Computed values

- ScZn5 in F-43m, using the ScCu5 cell parameters: WC density of states within about 0.2 eV of the Fermi level 0.368 states/eV per atom
- PtNO2F6 in Cmmm, at p = 3 GPa: DFT-LDA density of states within about 0.2 eV of the Fermi level 0.692 states/eV per atom, spin polarisation near the Fermi level -54.34 %, largest spin moment on one atom 0.448 μB
- ReGe in P213: MS1 density of states within about 0.2 eV of the Fermi level 0.691 states/eV per atom
- Ag4IrCu in I422: rev-vdW-DF2 density of states within about 0.2 eV of the Fermi level 0.511 states/eV per atom
- ZnNi2In in P4/mmm: DFT (PBEsol) density of states within about 0.2 eV of the Fermi level 0.565 states/eV per atom, mean Fermi velocity 4.704 10⁵ m/s, shear modulus (Hill average) 48.84 GPa, Young's modulus (Hill average) 132.3 GPa, Poisson's ratio (Hill average) 0.355, longitudinal speed of sound in a polycrystal 4.823 km/s
- RhPt2Zn4 in I4/mmm: r2SCAN meta-GGA (remark: doubtful) density of states within about 0.2 eV of the Fermi level 0.307 states/eV per atom
- SrCuPb in I41md: MS0 density of states within about 0.2 eV of the Fermi level 0.457 states/eV per atom
- IrPtSi2 in Pmn21: vdW-DF-cx density of states within about 0.2 eV of the Fermi level 0.134 states/eV per atom
- ordered In0.75Al0.25Bi in R3m: DFT (PBEsol) density of states within about 0.2 eV of the Fermi level 0.079 states/eV per atom
- SrAg2Zn2 in I4/mmm: r2SCAN+rVV10 density of states within about 0.2 eV of the Fermi level 0.445 states/eV per atom
- ZrTi5O3 in P31m: r2SCAN meta-GGA density of states within about 0.2 eV of the Fermi level 0.317 states/eV per atom
- HfSeTe in P63mc: rVV10 density of states within about 0.2 eV of the Fermi level 0.201 states/eV per atom